Tl2AuBr3 (R-3) was studied in HSE06, where its calculated direct band gap equals 2.68 eV. tetragonal Pd2OCl2 (palladium(II) oxychloride) (No. 141) was studied in HSE06, where its calculated direct band gap equals 2.75 eV, its mass density equals 4.93 g/cm³ and its signed distance to the hull of all other phases (positive above) equals 4 meV/atom.